| Formula | Space group | Theory | Theoretical minimum direct band gap [eV] |
|---|---|---|---|
| O$_{8}$SiSnZn$_{4}$ | P2/m, monoclinic | TPSS | 1.615 |